Computed values

r2SCAN gives CrMo₄Ni [P3m1] (remark: doubtful: the run may have ended in a false, metastable or unconverged electronic or spin state) a magnetic moment of 0.0 μB per atom. r2SCAN predicts that Ti2FePd9 [P4/mmm] (+1.5% shear strain between [001] and [100]) has a magnetic moment of 0.4 μB per atom. PBEsol+DMFT gives Ru₂Ir₉Co [P4/mmm] ((001) plane strained biaxially by -1.2%) a largest lasting moment of a d shell in the paramagnet of 0.321 μB, a largest instantaneous moment of a d shell of 1.555 μB and a mass enhancement of the quasiparticles of 1.122. BEEF-vdW gives Pd2CoNiSb8 [P-1] (+1.5% biaxial strain in the (001) plane) a density of states within about 0.4 eV of the Fermi level of 0.485 states/eV per atom. rev-vdW-DF2 gives Al₆TeSe₂S₃ [P3m1] a volume of 24 Å³ per atom. PET-MAD-S 1.6 (machine-learned potential) predicts that B3 titanium carbide has an elastic Debye temperature of 484.1 K. As measured, TiC (Fm-3m) has a Debye temperature of 923 K. HSE06 predicts that TaSi3CGe3 [P3m1] has a density of states within about 0.2 eV of the Fermi level of 0.212 states/eV per atom. HSE06+D3 gives carbon dioxide [Pbcn] (at a pressure of 1.5 GPa) a computed band gap of 8.4 eV.